Computed values

## AgInMg2Se4 in I-42m
r²SCAN + spin-orbit coupling results
intrinsic electrical conductivity divided by the relaxation time at 900 K: 0.00026 ×10¹⁸ per Ω m s

## Ba4OSn2 in P21/m
HSE06 + spin-orbit coupling results
intrinsic electrical conductivity divided by the relaxation time at 300 K: 4.2 ×10¹⁸ per Ω m s
intrinsic electrical conductivity divided by the relaxation time at 600 K: 7.8 ×10¹⁸ per Ω m s
intrinsic electrical conductivity divided by the relaxation time at 900 K: 11 ×10¹⁸ per Ω m s

## AuITe2 in Pmma
r²SCAN + spin-orbit coupling results
remark: The undoped crystal's own electrons and holes change the coefficient by 10 μV/K or more up to 10²⁰ per cm³ at 300 K, up to 10²⁰ at 600 K and up to 10²⁰ at 900 K, and the second set's often at heavier doping and lower temperature too. Those values hang on the overlap, and on giving electrons and holes the same relaxation time. r2SCAN can close a real gap. HSE06 gives these bands no gap
conductivity-to-relaxation-time ratio (undoped, a direction, 300 K): 7.3 ×10¹⁸ per Ω m s
conductivity-to-relaxation-time ratio (undoped, a direction, 600 K): 6.8 ×10¹⁸ per Ω m s
conductivity-to-relaxation-time ratio (undoped, a direction, 900 K): 7.1 ×10¹⁸ per Ω m s
intrinsic b-axis conductivity normalised by the relaxation time τ at 300 K: 47 ×10¹⁸ per Ω m s
intrinsic b-axis conductivity normalised by the relaxation time τ at 600 K: 51 ×10¹⁸ per Ω m s
intrinsic b-axis conductivity normalised by the relaxation time τ at 900 K: 57 ×10¹⁸ per Ω m s

## AuInTe2 in I-42m
r²SCAN + spin-orbit coupling results
conductivity-to-relaxation-time ratio (undoped, a direction, 900 K): 0.0027 ×10¹⁸ per Ω m s
σ_c/τ (undoped, 900 K): 0.0021 ×10¹⁸ per Ω m s

## AlSiP3 in Pnma
r²SCAN + spin-orbit coupling results
remark: The undoped crystal's own electrons and holes change the coefficient by 10 μV/K or more up to 10¹⁸ per cm³ at 600 K and up to 10¹⁹ at 900 K, and the second set's often at heavier doping and lower temperature too. Those values hang on the gap, and on giving electrons and holes the same relaxation time. r2SCAN usually makes a gap too narrow. HSE06 gives these bands a gap of 0.87 eV
intrinsic electrical conductivity divided by the relaxation time at 300 K: 0.00011 ×10¹⁸ per Ω m s
intrinsic electrical conductivity divided by the relaxation time at 600 K: 0.044 ×10¹⁸ per Ω m s
intrinsic electrical conductivity divided by the relaxation time at 900 K: 0.41 ×10¹⁸ per Ω m s

## BiO3Zn in R3
r²SCAN + spin-orbit coupling results
remark: The undoped crystal's own electrons and holes change the coefficient by 10 μV/K or more up to 10¹⁸ per cm³ at 600 K and up to 10¹⁹ at 900 K, and the second set's often at heavier doping and lower temperature too. Those values, of which some even have their sign reversed, hang on the gap, and on giving electrons and holes the same relaxation time. r2SCAN usually makes a gap too narrow. HSE06 gives these bands a gap of 1.46 eV
conductivity-to-relaxation-time ratio (undoped, a direction, 600 K): 0.0036 ×10¹⁸ per Ω m s
conductivity-to-relaxation-time ratio (undoped, a direction, 900 K): 0.079 ×10¹⁸ per Ω m s
σ_c/τ (undoped, 600 K): 0.0054 ×10¹⁸ per Ω m s
σ_c/τ (undoped, 900 K): 0.13 ×10¹⁸ per Ω m s

## SbSeI in Pnma
HSE06 + spin-orbit coupling results
intrinsic electrical conductivity divided by the relaxation time at 900 K: 0.00027 ×10¹⁸ per Ω m s

## η-Ta2N3 in Pnma
r²SCAN + spin-orbit coupling results
remark: The undoped crystal's own electrons and holes change the coefficient by 10 μV/K or more up to 10²¹ per cm³ at 300 K, up to 10²¹ at 600 K and up to 10²¹ at 900 K, and the second set's often at heavier doping and lower temperature too. Those values hang on the overlap, and on giving electrons and holes the same relaxation time. r2SCAN can close a real gap. HSE06 gives these bands no gap
intrinsic electrical conductivity divided by the relaxation time at 300 K: 130 ×10¹⁸ per Ω m s
intrinsic electrical conductivity divided by the relaxation time at 600 K: 130 ×10¹⁸ per Ω m s
intrinsic electrical conductivity divided by the relaxation time at 900 K: 130 ×10¹⁸ per Ω m s